DFT results

[r²SCAN + spin-orbit coupling] C5H6OS [P212121]: spin splitting ΔEVB = 0.00 meV, spin-orbit-induced spin splitting in the conduction band = 1 meV
[r²SCAN + spin-orbit coupling] Li2O2 [Pnma]: spin splitting ΔEVB = 0.00 meV, spin-splitting parameter α of the valence band = 0.00 eV Å, spin-orbit-induced spin splitting in the conduction band = 0.00 meV, conduction-band spin-splitting constant α = 0.00 eV Å
[r²SCAN + spin-orbit coupling] LuBiCl6 [C2]: spin splitting ΔEVB = 20 meV, spin-orbit-induced spin splitting in the conduction band = 130 meV
[r²SCAN + spin-orbit coupling] Ta2ZnSr3O9 [P-3m1]: spin splitting ΔEVB = 0.00 meV, spin-splitting parameter α of the valence band = 0.00 eV Å, conduction-band split-off energy = 0.34 eV, spin-orbit-induced spin splitting in the conduction band = 0.00 meV, conduction-band spin-splitting constant α = 0.00 eV Å
[r²SCAN + spin-orbit coupling] AuLaTe2 [P-421m]: spin splitting ΔEVB = 44 meV, spin-splitting parameter α of the valence band = 0.93 eV Å, spin-orbit-induced spin splitting in the conduction band = 7 meV, conduction-band spin-splitting constant α = 0.39 eV Å
[r²SCAN + spin-orbit coupling] LiK2PSe4 [Fddd]: spin splitting ΔEVB = 0.00 meV, spin-splitting parameter α of the valence band = 0.00 eV Å, spin-orbit-induced spin splitting in the conduction band = 0.00 meV, conduction-band spin-splitting constant α = 0.00 eV Å
[r²SCAN + spin-orbit coupling] LaMgAl11O19 [P63mc]: spin splitting ΔEVB = 0.00 meV, spin-orbit-induced spin splitting in the conduction band = 0.00 meV
[r²SCAN + spin-orbit coupling] Ba3ZrNb4O15 [P4bm]: spin splitting ΔEVB = 2 meV, spin-orbit-induced spin splitting in the conduction band = 7 meV
[r²SCAN + spin-orbit coupling] MgSe2O6F2 [P-3]: spin splitting ΔEVB = 0.00 meV, spin-splitting parameter α of the valence band = 0.00 eV Å, spin-orbit-induced spin splitting in the conduction band = 0.00 meV, conduction-band spin-splitting constant α = 0.00 eV Å
[r²SCAN + spin-orbit coupling] ThOI [R-3m]: spin splitting ΔEVB = 0.00 meV, spin-splitting parameter α of the valence band = 0.00 eV Å, spin-orbit-induced spin splitting in the conduction band = 0.00 meV, conduction-band spin-splitting constant α = 0.00 eV Å
[r²SCAN + spin-orbit coupling] TaK3O4 [I-42m]: spin splitting ΔEVB = 0.00 meV, spin-orbit-induced spin splitting in the conduction band = 0.00 meV
[r²SCAN + spin-orbit coupling] PaTlBr6 [R-3]: spin splitting ΔEVB = 0.00 meV, spin-splitting parameter α of the valence band = 0.00 eV Å, spin-orbit-induced spin splitting in the conduction band = 0.00 meV, conduction-band spin-splitting constant α = 0.00 eV Å
[r²SCAN + spin-orbit coupling] CsHgScF6 [P312]: spin splitting ΔEVB = 17 meV, spin-splitting parameter α of the valence band = 0.06 eV Å, spin-orbit-induced spin splitting in the conduction band = 0.00 meV
[r²SCAN + spin-orbit coupling] LiAc2SbO6 [C2/m]: spin splitting ΔEVB = 0.00 meV, spin-splitting parameter α of the valence band = 0.00 eV Å, spin-orbit-induced spin splitting in the conduction band = 0.00 meV, conduction-band spin-splitting constant α = 0.00 eV Å
[r²SCAN + spin-orbit coupling] K2CsAsS4 [I-42m]: spin splitting ΔEVB = 0.00 meV, spin-orbit-induced spin splitting in the conduction band = 0.00 meV
[r²SCAN + spin-orbit coupling] SnCsSbF6 [P3]: spin splitting ΔEVB = 0.00 meV, spin-orbit-induced spin splitting in the conduction band = 56 meV